Calculated properties

According to MACE-MPA-0 (machine-learned potential), CrGa (P21) has an E_form of 0.06 eV/atom.
At the r2SCAN+D3(BJ) level, ScBN2 (P21/m) shows an E_form of -0.60 eV/atom.
According to hybrid DFT (HSE06), TlGaF6 (R-3) has an E_form of -2.32 eV/atom.
At the DFT (r2SCAN) level, Na3VSe4 (Immm) (remark: doubtful: it includes the strain energy of another functional's geometry) shows an E_form of -0.93 eV/atom.